Within ωB97M-V/SMD//B3LYP-D4 with 12 explicit outer waters, the reaction [Pd(H2O)4]²⁺ + C2H2N3⁻ ⇌ [Pd(C2H3N3)(OH)(H2O)2]⁺ + H2O in aqueous solution (ligand, in any protonation state: 1,2,4-triazole) (remark: this method missed its lab check; the method's mean absolute error on like measurements is 1.8 log units; a structure keeps a stray imaginary mode) is found to have a log K for binding at 25 °C of 13.8 and a ΔrG° at 25 °C of -78.8 kJ mol⁻¹.

anatase TiO2:V,N (2 V replacing Ti, 2 N replacing O, 8-formula-unit cell) (lowest arrangement found, stress-free, space group P21, the ideal anatase cell's axes a ≤ b) was studied in DFT (LDA) (remark: not checked against measurements; the cell is polar, so this may be a frozen ferroelectric's response; includes local shifts around the defects), where its ionic polarisation using formal charges equals 10.9 μC/cm2.

Within r2SCAN+rVV10, polar orthorhombic (Pca21) ZrO2 with In on 6.25% of the cation sites and compensating vacancies on 1.56% of the O sites ((111) film at +2% biaxial strain, one quasi-random Zr30In2O63 cell, single domain, axis 1 the long one and 3 along the polarization as counted from fluorite) (remark: not checked against measurements) is found to have a piezoelectric stress constant e33 of -1.41 C/m², a piezoelectric stress constant e31 of -2.29 C/m², a piezoelectric stress constant e32 of -1.98 C/m², a piezoelectric stress constant e15 of -0.29 C/m² and a piezoelectric stress constant e24 of 0.70 C/m².

Within rev-vdW-DF2//r2SCAN+rVV10, the etch step HCl(g) → Cl (on 1 Al) + H (on 1 O) (HCl splitting its H-Cl bond, starting over Al and O) on unpassivated surface of amorphous Al2O3 (1.11 nm² cell) (remark: not checked against measurements; one patch of a glass that a learned potential made) is found to have an adsorption energy of the pre-reaction complex (negative if exothermic) of -0.55 eV and an E(product) − E(separated reactants) of -2.20 eV.

Within ωB97X-D3(BJ), gaseous AlH(OSiMe3) (name: hydrido(trimethylsiloxo)aluminium) is found to have an Al(center)–H(ligand) distance of 1.609 angstrom, an Al–O distance of 1.686 angstrom and a H–Al–O angle of 116 degrees.

Within ωB97M-V//ωB97X-D3(BJ), the gas-phase ion-pair formation e⁻ + Rh(NMe2) → Rh⁺ + NMe2⁻ + e⁻ (remark: not checked against measurements; an atom's spin-orbit lowering may be too small) is found to have a thermodynamic energy threshold E_thr at 0 K of 8.95 eV.

Within ωB97X-D3(BJ), the homogeneous gas-phase protolytic reaction between ZrCl4 and H2O2 producing Zr(OOH)Cl3 and HCl is found to have a d(Zr-Cl) for the reacting bond of reactant 1 of 2.31 angstrom, a Mayer bond order (MBO) of the reactive Zr–Cl bond in the first reactant of 1.12, a Hirshfeld charge of Zr in the first reactant of 0.63 e, an internuclear distance of the reacting H–O bond in the second reactant of 0.97 angstrom and a Mayer bond order of the reacting H-O bond in the second reactant of 0.98.

Within DFT (r2SCAN), a B–B defect pair (B_Si–B_Si) in zinc-blende silicon carbide (in its lowest form at each charge) (remark: not checked against measurements) is found to have a lowest principal elastic dipole moment at charge 0 (positive sign: defect expands the lattice) of -19.0 eV, an intermediate eigenvalue of the elastic dipole tensor in charge state 0 (positive for lattice expansion) of -16.1 eV and a highest principal component of the elastic dipole tensor, P_max (charge state 0, positive for expansion of the host) of -6.2 eV.

The N interstitial (N_i) in hafnium [#194] (most stable site, N next to 6 Hf, N taken from NH3 with release of H2) was studied in r2SCAN+rVV10 on rescaled r2SCAN geometries (remark: the same calculation in r2SCAN missed its lab check on heats of solution), where its heat of solution without zero-point correction equals -3.46 eV and its ZPE-corrected solution energy (ZPE from r2SCAN) equals -3.89 eV.

Within ωB97M-V//ωB97X-D3(BJ), gaseous GeH3(SH) (name: (sulfanyl)germane) is found to have an E(cation//cation) − E(cation//neutral) of -0.25 eV.

Within HSEsol, a F–H defect pair (F_i–H_i) in c-indium oxide (in its lowest form at each charge) (remark: not checked against measurements) is found to have an Ω_rel at q = 0 of 9.4 Å³, a min. slope of formation energy vs. (001) biaxial tensile strain across orientational variants of the defect, charge 0 of -128 meV/%, a maximum dE_f/dε over defect orientations for biaxial tensile strain in the (001) plane, charge state 0 of -91 meV/%, a strain sensitivity of the defect formation energy under [110] uniaxial tensile stress, signed minimum over orientations (q = 0) of -84 meV/% and a dE_f/dε for uniaxial stress ∥ [110] (ε > 0 in tension, q = 0, max. over orientations) of 1 meV/%.

Within ωB97M-V without VV10//ωB97X-D3(BJ), gaseous SiH2(nPr) (name: dihydrido(propyl)silicon) is found to have a permanent electric dipole moment of 1.01 D.

a rutile TiO2/GeO2 (100) superlattice (2 and 1 cation planes in turn, stress-free, space group Pnnm, the ideal rutile cell's axes) was studied in PBEsol on r2SCAN+rVV10 geometries (remark: not checked against measurements), where its mean Born dynamical charge of oxygen in the a direction equals -2.62 e, its average Z*bb(O) equals -2.61 e and its site-averaged BEC of O along c equals -3.29 e.

Within ωB97X-D3(BJ), the reactant complex of the gas-phase ligand exchange MoCl4 + AlH(CH3)2 → MoHCl3 + Al(CH3)2Cl (triplet) is found to have a d(Mo–Cl) for the bond broken by the reaction of 2.33 angstrom, a Mayer bond order for the molybdenum–chlorine bond that undergoes cleavage in the reaction of 0.79, a d(Al–H) for the bond broken by the reaction of 1.58 angstrom, a Mayer bond order for the aluminum–hydrogen bond that undergoes cleavage in the reaction of 0.96, a molybdenum–hydrogen distance for the bond that the reaction forms of 3.55 angstrom and a Mayer bond order for the molybdenum–hydrogen bond established in the course of the reaction of 0.00.

The reaction SiH2I2 → SiH2I* + I* at a full inhibitor layer of aniline (bound by aniline → C6H6N* + ½ H2; 5.4 per nm²), less one molecule per cell, on clean Cu(111) (1.48 nm² cell) was studied in r2SCAN+rVV10 (remark: not checked against measurements; the top may be a constrained point on the way into the layer), where its energy of the transition state with respect to the separated reactants equals 0.02 eV.

the aqueous cleavage of the Si-O bond of Si(OH)F2-OSiH3 (a cluster model of SiO2) by HF (3 further explicit waters, etchant at 1 mol/L, associative path) was studied in PBE0-D3(BJ)/SMD//B3LYP-D4 (remark: this method missed its lab check), where its ΔGRC relative to isolated reactants (T = 25 °C) equals 15.2 kJ mol⁻¹, its ΔG‡(TS1) relative to separated reactants (Si–F formation + 2 H transfers, 25 °C) equals 38.0 kJ mol⁻¹, its Gibbs free energy at 25 °C of adduct intermediate Int1 referenced to the infinitely separated reactants equals 11.2 kJ mol⁻¹, its ΔG(separated reactants → adduct Int2) at 25 °C equals 32.2 kJ mol⁻¹, its ΔG(separated reactants → Si-O cleavage TS3) at 25 °C equals 34.2 kJ mol⁻¹ and its G(product complex) − G(separated reactants) at 25 °C equals 22.2 kJ mol⁻¹.

Within rev-vdW-DF2, CH3CCHCCH2 adsorbed on Al/Rh-terminated RhAl(110) is found to have a net adsorbate charge (Bader partitioning of the electron density) of -1.50 e, a work-function difference between the surface with and without the adsorbate, one adsorbate per 1.01 nm² of -0.55 eV and a wavenumber of the stiffest harmonic adsorbate mode of 3033 1/cm.

The Cu interstitial (Cu_i) in monoclinic hafnium oxide [#14] (charge +2, spin 1/2, about Ci symmetry, nucleus: Cu with 4 O at 1.90 to 1.91 Å and 2 Hf at 2.55 Å, part of the defect and with the most spin) was studied in DD-PBE0 on HSE06 geometries (remark: transition-metal guests' couplings missed their lab check; much of the isotropic part may be the PAW potential's error; the orbital term is left out, and may be large), where its isotropic hyperfine coupling constant a_iso for ⁶³Cu equals -363 MHz.

the gas-phase dissociation (CF3)2CHOH⁻ (rearranged) → CF3CH(O)CF3 + H⁻ (parent molecule: hexafluoroisopropanol) was studied in ωB97M-V//ωB97X-D3(BJ) (remark: not checked against measurements), where its dissociation energy at 0 K equals 4.01 eV.

The H interstitial (H_i) in aluminum nitride (charge 0, spin 1/2, about C3v symmetry, nucleus: Al with 4 N at 1.88 to 1.90 Å, 3.69 Å from the atom with the most spin, mean of 3 alike) was studied in hybrid DFT (HSE06) (remark: this charge is never the stable one; the isotropic part lacks core polarization), where its smallest-magnitude principal value of the ²⁷Al hyperfine tensor equals 4.61 MHz, its aluminum-27 A-tensor principal value ranked second by magnitude equals 5.02 MHz and its aluminum-27 A-tensor principal value with the largest magnitude equals 6.60 MHz.

A Cl atom (in Cl3Si; bonded to Si; one of 2 alike) of reacted SiCl4 (split into Cl3Si (on Ir) and Cl (on Ir)) on clean Ir(111) (coverage 0.98 per nm²) was studied in r2SCAN ΔSCF on r2SCAN+rVV10 geometries (remark: not checked against measurements; other products may be lower), where its BE(Cl 2p3/2) + Φ(adsorbate-free surface) − BE(Cl 2p3/2, Cl bonded to Si in SiCl4 gas) equals -2.27 eV, its initial-state contribution to the Cl 2p3/2 core-level shift relative to Cl bonded to Si in gas-phase SiCl4, with the work function of the adsorbate-free surface added equals -0.08 eV and its final-state term of ΔBE(Cl 2p3/2) vs. Cl bonded to Si in gas-phase SiCl4, after adding the work function Φ of the adsorbate-free surface equals -2.19 eV.

SiH3CH3 adsorbed on Si/Ti-terminated Ti5Si3(0001) was studied in RPBE//rev-vdW-DF2 (remark: the same calculation in rev-vdW-DF2 missed its lab check; its magnetic state may differ from rev-vdW-DF2's; the program warned about an electronic state), where its energy of adsorption (negative = exothermic) equals -1.66 eV and its ΔEf (vs. CH4(g), SiH4(g), H2(g)) equals -1.34 eV.

Within DFT (PBEsol), the band of the O-H stretch of OH bonded to Si (4 modes per cell) on Si(100)-(2×1), with one OH and one H on each dimer, and every OH on the same side of the row (1.2 nm² cell) is found to have an ω_harm (intensity-weighted mean) of 3675 1/cm.

MeCHO adsorbed on bare RuO2(110) (coverage 0.85 per nm², intact) was studied in vdW-DF2 (remark: the same calculation in r2SCAN+rVV10 missed its lab check), where its adsorption energy, defined as E(adsorbate/surface) − E(surface) − E(free adsorbate) equals -1.00 eV.